Simulation summary

orthorhombic Al₇CoNb₂Ti₂ (space group Imm2) was studied in SevenNet-l3i5 (machine-learned potential), where its energy of formation equals -0.43 eV per atom.